First-principles data

second intermediate in the aqueous cleavage of the B-N bond of B(NH2)(OH)-NHB(NH2)2 (a cluster model of boron nitride) by acid hydrolysis with H3O⁺, 3 further explicit waters, etchant at 1 mol/L, associative path; at this point: adduct | ωB97M-V/SMD//B3LYP-D4 | Wiberg bond order between the central B and the leaving N: 0.81 | partial charge on the central B from IAO population analysis: 0.83 e | charge of the departing N atom in the intrinsic atomic orbital basis: -0.85 e
second transition state in the aqueous cleavage of the B-N bond of B(OH)2-NHSiH3 (a cluster model of SiBN) by acid hydrolysis with H3O⁺, 3 further explicit waters, etchant at 1 mol/L, associative path; at this point: H transfer | ωB97M-V/SMD//B3LYP-D4 | Wiberg bond order between the central B and the leaving N: 0.61 | partial charge on the central B from IAO population analysis: 0.89 e | charge of the departing N atom in the intrinsic atomic orbital basis: -0.85 e
third transition state in the aqueous cleavage of the B-N bond of B(OH)2-NHB(NH2)2 (a cluster model of boron nitride) by water, 3 further explicit waters, in pure water, associative path; at this point: B-N breaks | ωB97M-V/SMD//B3LYP-D4 | Wiberg bond order between the central B and the leaving N: 0.27 | partial charge on the central B from IAO population analysis: 0.91 e | charge of the departing N atom in the intrinsic atomic orbital basis: -0.79 e
the second intermediate in the aqueous cleavage of the B-N bond of B(OH)2-NHBH2 (a cluster model of boron nitride) by HF, 3 further explicit waters, etchant at 1 mol/L, associative path; at this point: adduct | ωB97M-V/SMD//B3LYP-D4 | Wiberg bond order between the central B and the leaving N: 0.43 | partial charge on the central B from IAO population analysis: 0.96 e | charge of the departing N atom in the intrinsic atomic orbital basis: -0.77 e | B-F Wiberg bond order (new bond): 0.73
fourth transition state in the aqueous cleavage of the B-N bond of B(OH)2-NHSiH3 (a cluster model of SiBN) by F⁻, 3 further explicit waters, etchant at 1 mol/L, associative path; at this point: B-N breaks | ωB97M-V/SMD//B3LYP-D4 | Wiberg bond order between the central B and the leaving N: 0.27 | partial charge on the central B from IAO population analysis: 0.91 e | charge of the departing N atom in the intrinsic atomic orbital basis: -0.93 e
first transition state in the aqueous cleavage of the B-N bond of B(OH)2-NHB(NH2)2 (a cluster model of boron nitride) by water (helped by H3PO4), 3 further explicit waters, etchant at 1 mol/L, associative path; at this point: B-O forms | ωB97M-V/SMD//B3LYP-D4 | Wiberg bond order between the central B and the leaving N: 0.69 | partial charge on the central B from IAO population analysis: 0.90 e | charge of the departing N atom in the intrinsic atomic orbital basis: -0.72 e | Wiberg bond order of the B–O bond being formed: 0.24